Calculated properties

r2SCAN meta-GGA run on Hf3Si3SbAs2 (space group C2/m, monoclinic) finished: incompressibility = 124 GPa
r2SCAN meta-GGA run on hafnium oxide (HfO2) (space group Pa-3, cubic) finished: incompressibility = 256 GPa [observed: HfO2 (PbCl2 type, Pnma): bulk modulus 340 GPa]
r2SCAN meta-GGA run on Zr3HfN4 (space group Pm-3m, cubic) finished: incompressibility = 269 GPa
r2SCAN+rVV10 run on LiGa2AsS2 (space group I-4m2) finished: incompressibility = 56 GPa
r2SCAN meta-GGA run on SnPtCa (space group Pnma, orthorhombic) finished: incompressibility = 89 GPa
r2SCAN meta-GGA run on CuNiFeBaGe2 (space group P-6m2, hexagonal) finished: incompressibility = 83 GPa
r2SCAN meta-GGA run on PbBa25F54 (space group Imm2, orthorhombic) finished: incompressibility = 56 GPa
r2SCAN+U run on MnNiKSbO6 (space group P6322, hexagonal) finished: incompressibility = 63 GPa
r2SCAN+U+rVV10 run on Mg2Mo3O8 (space group P63mc) finished: incompressibility = 184 GPa
r2SCAN meta-GGA run on Ti2TaNb2O7(PO4)3 (space group P1) finished: incompressibility = 122 GPa
r2SCAN meta-GGA run on YHfBe2Si2 (space group P-3m1) finished: incompressibility = 122 GPa
r2SCAN meta-GGA run on CoNi3Te8 (space group C2/m, monoclinic) finished: incompressibility = 39 GPa